DFT results

bare W(100), recoil ejection of W from the surface, kick along the outward normal to the W atom, which has 9 W-W bonds to the surface and is outermost, 0.80 nm² cell at 0 K, one trajectory after a recoil of 8.911 eV
functional: r²SCAN molecular dynamics
restoring force on the tungsten atom at t = 192.06 fs: 0.83 eV/Å
restoring force on the tungsten atom at t = 246.06 fs: 0.43 eV/Å